Simulation summary

Task: estimate the r2SCAN result for orthorhombic CaMg6Cu6 (space group Immm, #71).
Answer: density 4.34 g/cm³, energy above competing phases 42 meV/atom, cohesive energy 2.83 eV/atom and states at Fermi level 0.41 per eV per atom

Task: estimate the r2SCAN result for a (0001) slab of trigonal ZrCu2As2 (space group P-3m1, #164).
Answer: surface energy 0.5 J/m2

Task: estimate the r2SCAN result for Ta5B6 (space group Cmmm).
Answer: density 13.77 g/cm³, energy above competing phases -1 meV/atom, cohesive energy 7.80 eV/atom and states at Fermi level 0.23 per eV per atom

Q: What does r2SCAN give for orthorhombic MoBAs (space group Pmma, #51)?
A: The net moment is 0.0 μB/atom.

Task: estimate the r2SCAN result for a (301) slab of tetragonal Hf4MoGe3 (space group I4/mcm, #140).
Answer: surface energy 2.0 J/m2

Task: estimate the r2SCAN result for tetragonal ErPt5Ga2 (space group I4/mmm, #139).
Answer: bulk modulus 197 GPa

Task: estimate the r2SCAN result for PdZnAl4As4 (space group I-4).
Answer: shear modulus 25 GPa and Young's modulus 68 GPa

Task: estimate the r²SCAN+rVV10 result for monoclinic SrCa2GeSe2S2 (space group Cm, #8).
Answer: density 3.75 g/cm³ and cohesive energy 4.58 eV/atom

Q: What does r²SCAN+U give for a (111) slab of orthorhombic Ba2Nd2Fe4O11 (space group Cmmm, #65)?
A: The surface energy is 1.4 J/m2.

Q: What does r2SCAN give for orthorhombic CuSi2P3 (space group Cmc21, #36)?
A: The volume is 18 Å³/atom.

Task: estimate the r2SCAN result for Y2Zr4C3N3 (space group P-3m1).
Answer: computed band gap 0.0 eV

Task: estimate the HSE06 result for orthorhombic Al2VS4 (space group Pnma, #62).
Answer: computed band gap 2.8 eV